Calculations on an isolated neutral Ar–Kr atom pair (classical trajectories on the repulsive branch of the lowest potential curve found, Ar impinging on stationary Kr, laboratory impact energy) with scalar-relativistic r²SCAN (remark: this method missed its lab check on noble gases' repulsion below 80 eV) yield a nuclear stopping cross-section εn at an incident energy of 148 eV of 287 eV Å², a nuclear stopping cross-section εn at an incident energy of 443 eV of 483 eV Å², a nuclear stopping cross-section εn at an incident energy of 1477 eV of 757 eV Å² and a nuclear stopping cross-section εn at an incident energy of 4430 eV of 1090 eV Å².
With scalar-relativistic r²SCAN, we obtain for an isolated neutral P–Rh atom pair (classical trajectories on the repulsive branch of the lowest potential curve found, Rh impinging on stationary P, laboratory impact energy) (remark: not checked against measurements) a nuclear stopping cross-section εn at an incident energy of 432 eV of 552 eV Å², a nuclear stopping cross-section εn at an incident energy of 1297 eV of 1050 eV Å², a nuclear stopping cross-section εn at an incident energy of 4322 eV of 1810 eV Å² and a nuclear stopping cross-section εn at an incident energy of 12967 eV of 2620 eV Å².
Calculations on an isolated neutral Br–I atom pair (classical trajectories on the repulsive branch of the lowest potential curve found, I impinging on stationary Br, laboratory impact energy) with scalar-relativistic r²SCAN (remark: not checked against measurements) yield a nuclear stopping cross-section εn at an incident energy of 259 eV of 656 eV Å², a nuclear stopping cross-section εn at an incident energy of 776 eV of 1220 eV Å², a nuclear stopping cross-section εn at an incident energy of 2588 eV of 2220 eV Å² and a nuclear stopping cross-section εn at an incident energy of 7765 eV of 3470 eV Å².
With scalar-relativistic r²SCAN, we obtain for an isolated neutral He–Pt atom pair (classical trajectories on the repulsive branch of the lowest potential curve found, Pt impinging on stationary He, laboratory impact energy) (remark: not checked against measurements) a nuclear stopping cross-section εn at an incident energy of 4974 eV of 326 eV Å², a nuclear stopping cross-section εn at an incident energy of 14922 eV of 534 eV Å², a nuclear stopping cross-section εn at an incident energy of 49739 eV of 786 eV Å² and a nuclear stopping cross-section εn at an incident energy of 149218 eV of 948 eV Å².
With scalar-relativistic r²SCAN, we obtain for an isolated neutral He–Cs atom pair (classical trajectories on the repulsive branch of the lowest potential curve found, He impinging on stationary Cs, laboratory impact energy) (remark: not checked against measurements) a nuclear stopping cross-section εn at an incident energy of 103 eV of 12.1 eV Å², a nuclear stopping cross-section εn at an incident energy of 309 eV of 17.7 eV Å², a nuclear stopping cross-section εn at an incident energy of 1030 eV of 22.9 eV Å² and a nuclear stopping cross-section εn at an incident energy of 3090 eV of 25.6 eV Å².
Calculations on an isolated neutral Be–Ba atom pair (classical trajectories on the repulsive branch of the lowest potential curve found, Ba impinging on stationary Be, laboratory impact energy) with scalar-relativistic r²SCAN (remark: not checked against measurements) yield a nuclear stopping cross-section εn at an incident energy of 1624 eV of 539 eV Å², a nuclear stopping cross-section εn at an incident energy of 4871 eV of 833 eV Å², a nuclear stopping cross-section εn at an incident energy of 16238 eV of 1210 eV Å² and a nuclear stopping cross-section εn at an incident energy of 48714 eV of 1480 eV Å².
With scalar-relativistic r²SCAN, we obtain for an isolated neutral Be–Ta atom pair (classical trajectories on the repulsive branch of the lowest potential curve found, Be impinging on stationary Ta, laboratory impact energy) (remark: not checked against measurements) a nuclear stopping cross-section εn at an incident energy of 105 eV of 22.2 eV Å², a nuclear stopping cross-section εn at an incident energy of 315 eV of 37.5 eV Å², a nuclear stopping cross-section εn at an incident energy of 1050 eV of 58.4 eV Å² and a nuclear stopping cross-section εn at an incident energy of 3149 eV of 77.2 eV Å².
With scalar-relativistic r²SCAN, we obtain for an isolated neutral F–Ge atom pair (classical trajectories on the repulsive branch of the lowest potential curve found, Ge impinging on stationary F, laboratory impact energy) (remark: not checked against measurements) a nuclear stopping cross-section εn at an incident energy of 482 eV of 401 eV Å², a nuclear stopping cross-section εn at an incident energy of 1447 eV of 718 eV Å², a nuclear stopping cross-section εn at an incident energy of 4823 eV of 1130 eV Å² and a nuclear stopping cross-section εn at an incident energy of 14469 eV of 1530 eV Å².
With scalar-relativistic r²SCAN, we obtain for an isolated pair of neutral W and Au atoms (lowest electronic state found, classical scattering by the repulsive part of the potential, W striking Au at rest, by laboratory energy) (remark: not checked against measurements) a nuclear stopping cross-section εn at an incident energy of 193 eV of 529 eV Å², a nuclear stopping cross-section εn at an incident energy of 580 eV of 1070 eV Å², a nuclear stopping cross-section εn at an incident energy of 1933 eV of 2140 eV Å² and a nuclear stopping cross-section εn at an incident energy of 5800 eV of 3790 eV Å².
Calculations on an isolated neutral Ni–Sn atom pair (classical trajectories on the repulsive branch of the lowest potential curve found, Sn impinging on stationary Ni, laboratory impact energy) with scalar-relativistic r²SCAN (remark: not checked against measurements) yield a nuclear stopping cross-section εn at an incident energy of 302 eV of 578 eV Å², a nuclear stopping cross-section εn at an incident energy of 907 eV of 1110 eV Å², a nuclear stopping cross-section εn at an incident energy of 3023 eV of 2000 eV Å² and a nuclear stopping cross-section εn at an incident energy of 9068 eV of 3210 eV Å².
Calculations on an isolated neutral Na–Xe atom pair (classical trajectories on the repulsive branch of the lowest potential curve found, Xe impinging on stationary Na, laboratory impact energy) with scalar-relativistic r²SCAN (remark: not checked against measurements; the basis may hold a barely bound electron too tightly) yield a nuclear stopping cross-section εn at an incident energy of 20133 eV of 2680 eV Å².
With scalar-relativistic r²SCAN, we obtain for an isolated neutral H–Si atom pair (classical trajectories on the repulsive branch of the lowest potential curve found, Si impinging on stationary H, laboratory impact energy) (remark: not checked against measurements) a nuclear stopping cross-section εn at an incident energy of 2886 eV of 135 eV Å², a nuclear stopping cross-section εn at an incident energy of 8659 eV of 143 eV Å² and a nuclear stopping cross-section εn at an incident energy of 28862 eV of 132 eV Å².
Calculations on an isolated neutral Li–Xe atom pair (classical trajectories on the repulsive branch of the lowest potential curve found, Li impinging on stationary Xe, laboratory impact energy) with scalar-relativistic r²SCAN (remark: not checked against measurements) yield a nuclear stopping cross-section εn at an incident energy of 105 eV of 25.3 eV Å², a nuclear stopping cross-section εn at an incident energy of 316 eV of 38.2 eV Å², a nuclear stopping cross-section εn at an incident energy of 1053 eV of 52.4 eV Å² and a nuclear stopping cross-section εn at an incident energy of 3159 eV of 62.0 eV Å².
With scalar-relativistic r²SCAN, we obtain for an isolated pair of neutral Se and Xe atoms (lowest electronic state found, classical scattering by the repulsive part of the potential, Xe striking Se at rest, by laboratory energy) (remark: not checked against measurements) a nuclear stopping cross-section εn at an incident energy of 266 eV of 668 eV Å², a nuclear stopping cross-section εn at an incident energy of 799 eV of 1230 eV Å², a nuclear stopping cross-section εn at an incident energy of 2663 eV of 2230 eV Å² and a nuclear stopping cross-section εn at an incident energy of 7988 eV of 3490 eV Å².
Calculations on an isolated pair of neutral S and K atoms (lowest electronic state found, classical scattering by the repulsive part of the potential, K striking S at rest, by laboratory energy) with scalar-relativistic r²SCAN (remark: not checked against measurements) yield a nuclear stopping cross-section εn at an incident energy of 222 eV of 373 eV Å², a nuclear stopping cross-section εn at an incident energy of 666 eV of 647 eV Å², a nuclear stopping cross-section εn at an incident energy of 2220 eV of 933 eV Å² and a nuclear stopping cross-section εn at an incident energy of 6659 eV of 1210 eV Å².
Calculations on an isolated neutral Br–La atom pair (classical trajectories on the repulsive branch of the lowest potential curve found, Br impinging on stationary La, laboratory impact energy) with scalar-relativistic r²SCAN (remark: not checked against measurements) yield a nuclear stopping cross-section εn at an incident energy of 158 eV of 406 eV Å², a nuclear stopping cross-section εn at an incident energy of 473 eV of 744 eV Å², a nuclear stopping cross-section εn at an incident energy of 1575 eV of 1330 eV Å² and a nuclear stopping cross-section εn at an incident energy of 4726 eV of 2110 eV Å².